- 4H-carborundum, vanadium at the Si position complexed with a C self-interstitial, 4H polytype, charge 0, spin 1/2, on the quasi-cubic site of Si, about Cs symmetry, nucleus: Si with 4 C at 1.85 to 1.89 Å, 3.33 Å from the atom with the most spin, mean of 2 alike: hybrid DFT (HSE06) (remark: the isotropic part lacks core polarization) isotropic HFCC of ²⁹Si -62.2 MHz, silicon-29 dipolar hyperfine coupling constant (A∥ − A_iso)/2 -7.19 MHz
- diamond cubic Si (space group Fd-3m), Sn on Si's site next to interstitial Cu, charge 0, spin 1/2, about C2v symmetry, nucleus: Si with 4 Si at 2.36 Å, 4.71 Å from the atom with the most spin, mean of 2 alike: PBEsol on HSE06 geometries (remark: probably depends on the cell's size; the isotropic part lacks core polarization) isotropic HFCC of ²⁹Si -29.9 MHz, silicon-29 dipolar hyperfine coupling constant (A∥ − A_iso)/2 -0.26 MHz